Relaxed structures from a DFT study of the P vacancy at the In core of the Lomer edge dislocation in InP (F-43m)

They can include metastable forms and reference structures, such as a clean host or a free molecule. Learned potentials proposed many of the starting structures, and made any amorphous part.

The defect in the dipole's cell (In280P279, charge +1), relaxed in r2SCAN:
559
Lattice="20.6708 -20.9767 -2.0937 20.6722 20.9767 2.0832 0 0 16.707" pbc="T T T"
P 10.962 -5.482 -0.054
P 6.991 -5.372 -0.066
In 20.708 -18.767 -0.008
P 22.87 -17.267 -0.011
P 18.733 -17.213 -0.008
In 21.259 -12.774 -0.006
In 25.396 -12.801 -0.007
In 17.2 -12.644 -0.005
In 13.129 -12.454 -0.006
P 23.344 -11.264 -0.007
P 27.552 -11.343 -0.008
P 19.278 -11.203 -0.005
P 11.02 -11.103 -0.005
P 15.223 -11.094 -0.006
In 8.943 -6.938 0.029
In 13.038 -6.875 -0.034
In 17.17 -6.833 -0.007
In 21.185 -6.738 -0.008
In 25.348 -6.733 -0.007
In 29.582 -6.647 -0.008
In 33.815 -6.646 -0.009
P 15.085 -5.435 -0.003
P 19.102 -5.224 -0.009
P 23.222 -5.224 -0.007
P 27.409 -5.175 -0.007
P 35.988 -5.173 -0.01
P 31.698 -5.06 -0.008
In 12.47 -1.309 -0.028
In 5.722 -0.869 0.002
In 1.582 -0.773 -0.002
In 16.316 -0.845 0
In 20.468 -0.771 -0.005
In 24.681 -0.738 -0.007
In 28.968 -0.651 -0.008
In 38.713 -0.738 -0.011
In 34.426 -0.65 -0.01
In 9.738 -1.099 0.202
P 20.231 -20.207 2.083
In 23.125 -15.788 2.079
In 19.001 -15.744 2.082
P 21.112 -14.254 2.08
P 25.285 -14.319 2.077
P 17.116 -14.081 2.082
In 19.286 -9.755 2.082
In 23.358 -9.76 2.081
In 27.546 -9.792 2.081
In 11.026 -9.704 2.085
In 15.192 -9.675 2.072
P 8.92 -8.348 2.1
P 13.096 -8.293 2.058
P 17.259 -8.253 2.081
P 25.445 -8.255 2.08
P 21.305 -8.22 2.08
P 29.621 -8.203 2.08
In 10.993 -4.159 2.083
In 7.035 -4.043 2.071
In 14.975 -4.021 2.086
In 18.889 -3.768 2.084
In 23.009 -3.74 2.083
In 27.259 -3.662 2.081
In 36.13 -3.661 2.08
In 31.695 -3.509 2.081
P 9.048 -2.589 2.116
P 12.943 -2.601 2.102
P 5.251 -2.283 2.095
P 16.776 -2.28 2.085
P 20.871 -2.223 2.083
P 25.04 -2.209 2.082
P 38.347 -2.208 2.078
P 29.363 -2.118 2.081
P 34.026 -2.117 2.079
In 8.515 2.011 2.093
In 13.529 2.006 2.089
In 4.218 2.17 2.085
In 17.83 2.181 2.084
In 22.01 2.209 2.082
In 26.103 2.245 2.081
In 37.288 2.247 2.077
In 29.919 2.754 2.081
In 33.472 2.755 2.079
P 11.02 3.214 2.085
P 6.47 3.602 2.074
P 15.575 3.605 2.079
P 19.852 3.716 2.082
P 23.985 3.761 2.082
P 27.811 4.065 2.081
P 35.58 4.066 2.079
P 31.695 4.468 2.08
In 8.945 8.022 2.087
In 13.104 8.02 2.087
In 17.324 8.176 2.084
In 21.462 8.206 2.083
In 25.51 8.322 2.08
In 29.585 8.519 2.082
P 11.025 9.614 2.086
P 15.167 9.634 2.084
P 19.376 9.716 2.083
P 23.443 9.778 2.08
P 27.485 9.87 2.08
In 17.38 14.248 2.082
In 21.547 14.246 2.076
In 25.585 14.183 2.053
P 19.509 15.758 2.079
P 23.631 15.762 2.074
P 25.47 12.749 4.145
In 20.701 -18.761 4.172
P 22.86 -17.259 4.171
P 18.727 -17.207 4.173
In 21.26 -12.777 4.17
In 25.398 -12.809 4.169
In 17.198 -12.64 4.168
In 13.134 -12.454 4.173
P 23.347 -11.268 4.169
P 27.552 -11.346 4.169
P 19.279 -11.203 4.17
P 11.024 -11.103 4.174
P 15.222 -11.086 4.162
In 8.944 -6.934 4.178
In 13.088 -6.924 4.17
In 17.184 -6.834 4.171
In 21.197 -6.744 4.17
In 25.354 -6.735 4.17
In 29.582 -6.648 4.169
In 33.807 -6.648 4.168
P 11.012 -5.547 4.177
P 6.936 -5.437 4.173
P 15.103 -5.436 4.173
P 19.12 -5.23 4.171
P 23.232 -5.227 4.17
P 27.412 -5.175 4.169
P 35.975 -5.175 4.168
P 31.694 -5.059 4.168
In 9.655 -1.208 4.2
In 12.391 -1.218 4.183
In 1.565 -0.767 4.178
In 5.718 -0.849 4.179
In 16.323 -0.846 4.175
In 20.476 -0.769 4.172
In 24.685 -0.737 4.171
In 38.702 -0.737 4.167
In 28.968 -0.649 4.169
In 34.421 -0.648 4.168
P 7.93 0.621 4.176
P 14.107 0.617 4.174
P 3.754 0.736 4.177
P 18.29 0.738 4.173
P 22.482 0.766 4.171
P 26.699 0.825 4.171
P 36.69 0.827 4.167
P 30.579 1.374 4.17
P 32.812 1.375 4.169
In 11.023 4.816 4.178
In 6.661 5.102 4.171
In 15.389 5.104 4.17
In 19.594 5.193 4.171
In 23.713 5.228 4.17
In 27.697 5.5 4.169
In 35.691 5.503 4.167
In 31.695 5.822 4.169
P 8.921 6.449 4.173
P 13.126 6.447 4.172
P 17.435 6.663 4.17
P 21.608 6.727 4.17
P 25.598 6.89 4.169
P 29.589 7.129 4.17
P 33.8 7.132 4.167
In 11.025 11.178 4.174
In 15.176 11.186 4.172
In 19.365 11.221 4.169
In 23.443 11.239 4.159
In 27.492 11.268 4.17
P 17.277 12.725 4.17
P 13.1 12.775 4.173
P 21.418 12.764 4.164
In 19.705 17.237 4.173
In 23.814 17.208 4.174
P 21.838 18.757 4.172
P 23.442 9.785 6.249
P 20.232 -20.208 6.26
In 23.124 -15.787 6.262
In 18.998 -15.738 6.262
P 21.111 -14.251 6.262
P 25.284 -14.317 6.263
P 17.113 -14.072 6.262
In 19.292 -9.756 6.259
In 23.362 -9.763 6.257
In 27.547 -9.793 6.257
In 11.022 -9.7 6.262
In 15.213 -9.697 6.261
P 8.918 -8.337 6.263
P 13.116 -8.324 6.262
P 17.266 -8.255 6.26
P 25.448 -8.256 6.258
P 21.311 -8.222 6.259
P 29.62 -8.204 6.257
In 11.02 -4.134 6.26
In 7.053 -4.021 6.263
In 14.983 -4.02 6.261
In 18.898 -3.768 6.26
In 23.014 -3.741 6.259
In 27.261 -3.663 6.258
In 36.126 -3.662 6.256
In 31.694 -3.509 6.257
P 9.068 -2.587 6.261
P 12.969 -2.584 6.261
P 5.252 -2.282 6.264
P 16.787 -2.281 6.261
P 20.878 -2.223 6.26
P 25.044 -2.209 6.259
P 38.342 -2.207 6.255
P 29.363 -2.118 6.258
P 34.024 -2.117 6.256
In 8.508 2.022 6.263
In 13.54 2.015 6.261
In 4.21 2.184 6.265
In 17.835 2.185 6.261
In 22.012 2.212 6.26
In 26.104 2.247 6.259
In 37.284 2.25 6.255
In 29.919 2.756 6.258
In 33.471 2.757 6.257
P 11.023 3.214 6.262
P 6.46 3.614 6.263
P 15.585 3.613 6.261
P 19.857 3.72 6.261
P 23.986 3.764 6.26
P 27.81 4.067 6.259
P 35.578 4.07 6.256
P 31.694 4.47 6.258
In 8.944 8.018 6.262
In 13.103 8.017 6.261
In 17.323 8.174 6.259
In 21.462 8.209 6.255
In 25.505 8.322 6.258
In 29.585 8.523 6.256
P 11.024 9.611 6.261
P 15.166 9.632 6.26
P 19.373 9.715 6.257
P 27.481 9.869 6.259
In 25.529 14.139 6.255
In 17.362 14.241 6.261
In 21.516 14.232 6.26
P 23.593 15.744 6.26
P 19.483 15.751 6.26
In 20.707 -18.766 8.35
P 18.733 -17.211 8.349
In 21.258 -12.773 8.349
In 25.396 -12.801 8.348
P 23.344 -11.263 8.349
P 27.552 -11.343 8.347
P 11.023 -11.102 8.35
In 8.945 -6.932 8.347
In 17.184 -6.835 8.349
In 21.198 -6.744 8.348
In 25.354 -6.735 8.346
In 29.582 -6.648 8.345
In 33.807 -6.648 8.345
P 11.012 -5.544 8.346
P 15.103 -5.436 8.349
P 19.12 -5.231 8.348
P 23.232 -5.227 8.348
P 27.412 -5.176 8.346
P 35.975 -5.175 8.345
P 31.694 -5.059 8.345
In 9.654 -1.209 8.323
In 12.39 -1.219 8.34
In 5.719 -0.848 8.349
In 16.322 -0.846 8.346
In 20.475 -0.769 8.348
In 24.684 -0.738 8.347
In 38.702 -0.737 8.344
In 28.968 -0.649 8.346
In 34.421 -0.649 8.345
P 7.931 0.621 8.35
P 14.106 0.617 8.349
P 18.289 0.738 8.348
P 22.482 0.766 8.348
P 26.698 0.824 8.348
P 36.69 0.827 8.344
P 30.578 1.373 8.346
P 32.812 1.374 8.345
In 11.023 4.817 8.347
In 19.597 5.199 8.349
In 23.711 5.229 8.348
In 27.697 5.503 8.347
In 35.693 5.503 8.346
In 31.695 5.824 8.346
P 21.61 6.735 8.349
P 25.596 6.89 8.347
P 29.589 7.133 8.346
P 33.802 7.132 8.345
In 11.023 11.176 8.349
In 15.17 11.183 8.349
In 19.354 11.215 8.348
In 23.423 11.219 8.347
In 27.493 11.271 8.346
P 17.268 12.721 8.349
P 25.447 12.722 8.347
P 13.096 12.773 8.35
P 21.405 12.754 8.348
In 19.7 17.236 8.349
In 23.813 17.207 8.348
P 21.835 18.755 8.348
P 22.869 -17.266 8.352
In 17.197 -12.638 8.354
In 13.133 -12.453 8.35
P 19.277 -11.2 8.35
P 15.221 -11.084 8.36
In 13.087 -6.922 8.353
P 6.936 -5.437 8.353
In 1.566 -0.768 8.352
P 3.755 0.737 8.352
In 6.661 5.103 8.355
In 15.39 5.106 8.352
P 8.921 6.449 8.352
P 13.126 6.449 8.351
P 17.436 6.666 8.351
P 20.246 -20.215 10.44
In 23.126 -15.784 10.436
In 19.001 -15.742 10.437
P 21.112 -14.251 10.437
P 25.284 -14.313 10.436
P 17.115 -14.079 10.438
In 19.285 -9.753 10.439
In 23.357 -9.757 10.437
In 27.546 -9.79 10.435
In 11.025 -9.703 10.439
In 15.191 -9.674 10.45
P 8.92 -8.347 10.425
P 17.258 -8.251 10.44
P 25.445 -8.254 10.436
P 21.303 -8.218 10.439
P 29.621 -8.202 10.435
In 10.994 -4.158 10.442
In 14.976 -4.022 10.437
In 18.889 -3.769 10.436
In 23.009 -3.741 10.435
In 27.259 -3.662 10.434
In 36.13 -3.662 10.432
In 31.695 -3.509 10.433
P 9.049 -2.589 10.409
P 12.944 -2.601 10.421
P 5.252 -2.283 10.433
P 16.776 -2.28 10.436
P 20.871 -2.223 10.436
P 25.04 -2.21 10.436
P 38.347 -2.208 10.432
P 29.363 -2.118 10.434
P 34.027 -2.117 10.434
In 8.515 2.013 10.432
In 13.529 2.007 10.433
In 4.218 2.171 10.444
In 17.83 2.183 10.435
In 22.01 2.21 10.437
In 26.103 2.246 10.436
In 37.288 2.248 10.433
In 29.919 2.755 10.434
In 33.472 2.756 10.433
P 11.02 3.215 10.439
P 15.576 3.606 10.443
P 19.853 3.718 10.437
P 23.984 3.762 10.437
P 27.81 4.066 10.434
P 35.58 4.068 10.434
P 31.696 4.469 10.433
In 8.945 8.022 10.438
In 13.103 8.021 10.438
In 17.324 8.177 10.439
In 21.463 8.21 10.441
In 25.505 8.322 10.436
In 29.585 8.524 10.436
P 11.024 9.614 10.439
P 15.166 9.634 10.44
P 19.374 9.718 10.441
P 23.443 9.786 10.445
P 27.481 9.869 10.434
In 25.53 14.139 10.438
In 17.362 14.241 10.438
In 21.516 14.233 10.436
P 23.593 15.744 10.435
P 19.483 15.751 10.437
P 13.095 -8.292 10.464
In 7.036 -4.043 10.455
P 6.47 3.603 10.452
In 9.74 -1.096 12.32
In 20.709 -18.763 12.525
P 22.87 -17.262 12.524
P 18.734 -17.211 12.525
In 21.259 -12.773 12.525
In 25.396 -12.799 12.524
In 17.2 -12.643 12.526
In 13.129 -12.453 12.529
P 23.344 -11.262 12.524
P 27.553 -11.342 12.523
P 19.277 -11.202 12.526
P 11.02 -11.102 12.529
P 15.222 -11.093 12.528
In 8.943 -6.939 12.496
In 17.17 -6.833 12.529
In 21.185 -6.737 12.528
In 25.348 -6.732 12.525
In 29.582 -6.646 12.523
In 33.815 -6.645 12.523
P 15.085 -5.436 12.525
P 19.102 -5.224 12.529
P 23.222 -5.224 12.526
P 27.409 -5.175 12.523
P 35.988 -5.173 12.522
P 31.698 -5.06 12.522
In 12.471 -1.308 12.549
In 5.722 -0.869 12.526
In 1.582 -0.772 12.531
In 16.317 -0.844 12.521
In 20.468 -0.771 12.524
In 24.681 -0.738 12.524
In 28.967 -0.65 12.523
In 38.714 -0.738 12.521
In 34.426 -0.649 12.522
P 14.086 0.61 12.533
P 3.772 0.725 12.539
P 18.281 0.737 12.527
P 22.476 0.763 12.526
P 26.696 0.822 12.524
P 36.698 0.823 12.522
P 30.58 1.372 12.522
P 32.813 1.373 12.522
In 11.023 4.824 12.522
In 6.662 5.113 12.532
In 15.389 5.109 12.526
In 19.594 5.195 12.525
In 23.713 5.229 12.525
In 27.697 5.5 12.522
In 35.691 5.503 12.522
In 31.695 5.822 12.522
P 8.923 6.454 12.528
P 13.126 6.452 12.527
P 17.435 6.665 12.527
P 21.608 6.728 12.526
P 25.598 6.89 12.524
P 29.589 7.129 12.521
P 33.8 7.133 12.522
In 11.026 11.179 12.528
In 15.176 11.187 12.528
In 19.366 11.223 12.529
In 23.444 11.24 12.535
In 27.492 11.268 12.523
P 17.277 12.726 12.529
P 13.101 12.776 12.528
P 21.418 12.765 12.532
P 25.47 12.75 12.549
In 19.706 17.237 12.524
In 23.815 17.207 12.521
P 21.839 18.757 12.524
In 13.037 -6.875 12.558
P 10.961 -5.482 12.579
P 6.991 -5.372 12.593
P 7.931 0.599 12.557
P 20.246 -20.216 14.609
In 23.126 -15.784 14.612
In 19.001 -15.742 14.613
P 21.112 -14.252 14.613
P 25.284 -14.313 14.611
P 17.115 -14.079 14.614
In 19.287 -9.755 14.614
In 23.357 -9.758 14.613
In 27.546 -9.79 14.612
In 11.006 -9.696 14.616
In 15.2 -9.687 14.615
P 8.92 -8.313 14.617
P 13.1 -8.318 14.615
P 17.259 -8.255 14.615
P 25.445 -8.254 14.612
P 21.304 -8.219 14.613
P 29.621 -8.202 14.611
In 10.526 -3.984 14.616
In 14.855 -4.042 14.615
In 7.597 -3.884 14.617
In 18.822 -3.761 14.614
In 22.983 -3.738 14.613
In 27.251 -3.662 14.612
In 36.16 -3.661 14.61
In 31.702 -3.511 14.611
P 12.725 -2.721 14.614
P 5.565 -2.339 14.618
P 16.669 -2.296 14.614
P 20.825 -2.231 14.613
P 25.024 -2.213 14.612
P 38.399 -2.217 14.609
P 29.362 -2.12 14.611
P 34.045 -2.122 14.61
In 8.537 2.038 14.617
In 13.531 2.018 14.615
In 4.223 2.182 14.618
In 17.829 2.185 14.614
In 22.009 2.211 14.613
In 26.103 2.246 14.612
In 37.289 2.248 14.609
In 29.92 2.754 14.61
In 33.472 2.755 14.61
P 11.027 3.225 14.616
P 6.474 3.609 14.617
P 15.577 3.611 14.615
P 19.852 3.718 14.613
P 23.984 3.761 14.613
P 27.811 4.065 14.611
P 35.58 4.067 14.61
P 31.695 4.468 14.61
In 8.947 8.024 14.617
In 13.103 8.021 14.616
In 17.324 8.177 14.615
In 21.462 8.206 14.614
In 25.51 8.323 14.613
In 29.585 8.52 14.61
P 11.025 9.616 14.616
P 15.167 9.634 14.616
P 19.376 9.716 14.615
P 23.443 9.778 14.614
P 27.486 9.871 14.613
In 17.38 14.248 14.618
In 21.547 14.246 14.621
In 25.585 14.183 14.642
P 19.509 15.758 14.618
P 23.632 15.762 14.622
P 7.93 0.598 16.676
P 14.085 0.609 16.697
P 3.771 0.725 16.697
P 18.281 0.736 16.7
P 22.476 0.762 16.7
P 26.697 0.822 16.7
P 36.698 0.822 16.695
P 30.58 1.372 16.699
P 32.813 1.372 16.698
In 11.023 4.824 16.71
In 6.661 5.113 16.702
In 15.389 5.109 16.704
In 19.594 5.195 16.702
In 23.713 5.228 16.701
In 27.698 5.499 16.699
In 35.692 5.502 16.698
In 31.694 5.821 16.699
P 8.923 6.454 16.705
P 13.126 6.452 16.704
P 17.436 6.665 16.702
P 21.608 6.728 16.701
P 25.599 6.888 16.7
P 29.589 7.129 16.699
P 33.799 7.13 16.698
In 11.026 11.179 16.705
In 15.176 11.187 16.704
In 19.365 11.221 16.703
In 23.437 11.228 16.701
In 27.512 11.276 16.7
P 17.278 12.725 16.703
P 25.466 12.727 16.7
P 13.102 12.775 16.704
P 21.419 12.761 16.702
In 19.785 17.245 16.702
In 24.014 17.214 16.701
P 21.976 18.73 16.701
